Task: estimate the r2SCAN on HSE06 geometries result for As on N's site next to Mn on Ga's site in wurtzite GaN in P63mc (charge +2, spin 1, about C3v symmetry, nucleus: Ga with 4 N at 1.93 to 1.95 Å, 5.82 Å from the atom with the most spin, mean of 6 alike).
Answer: ⁶⁹Ga quadrupolar coupling constant C$_{Q}$ -6.56 MHz and net spin within the atom's Voronoi cell 0.001 electrons

Task: estimate the PBEsol on HSE06 geometries result for the Li$_{i}$–Li$_{Ga}$ center in monoclinic Ga$_{2}$O$_{3}$ (charge 0, spin 1/2, on the Ga site with 4 O at a mean 1.84 Å, about C1 symmetry, nucleus: Ga with 6 O at 1.93 to 2.06 Å, 2.0 Å from the atom with the most spin) (remark: a lower, rearranged state exists).
Answer: ⁶⁹Ga quadrupolar coupling constant C$_{Q}$ 12.0 MHz and net spin within the atom's Voronoi cell -0.005 electrons